formula; space group; functional; cell volume per atom [Å3/atom]
RbKNaSb; P-6m2; PET-MAD-S 1.6+D3(BJ) (machine-learned potential); 39
Dy2MnS5; Pbam; PBE; 19